TPSS run on C1 Si6 Sn1(010) surface in Cm, 7.3 Å film finished: EA = 4.47 eV
SCAN+rVV10 run on Rb4Mg4BiAs3 in I4mm (remark: doubtful) finished: orientationally averaged effective hole mass (harmonic average) = 0.569 mₑ
optB88-vdW+U run on Ge1 O4 Ti1 in P2/c finished: theoretical largest eigenvalue gap in the neighborhood of the Fermi level = 2.298 eV, theoretical highest occupied to lowest unoccupied eigenvalue gap = 2.298 eV
LDA run on Ca1 Ir1 Sr2 in Pnma, point defect V_Ir (q = 0), 32-atom cell, from the pure elements (remark: doubtful: it includes the strain energy of another functional's geometry) finished: ΔEf = 0.76 eV